Computed values

PBE+D3(BJ) predicts that CrWS2Se2 in P3m1 has a frequency of the lowest Γ-point optical mode (negative values denote imaginary frequencies) of 31.49 1/cm.
PBEsol gives AlTa6Sb in Pm-3 a heat of formation of -0.1 eV per atom.
revTPSS predicts that ordered BaTi0.5Zr0.5O3 in Fm-3m has a calculated lowest direct bandgap of 2.373 eV.
LDA predicts that SnSi2Ge3 in P3m1 (-0.5% uniaxial strain along [0001]) has an a-axis lattice constant of 4.021 Å, a unit-cell parameter c of 9.813 Å, a crystal density of 4.746 g cm⁻³, an average nearest-neighbor distance of 2.407 Å, a minimum first-shell coordination distance d_min of Ge of 2.358 Å and a first-shell Ge bond distance (max.) of 2.607 Å.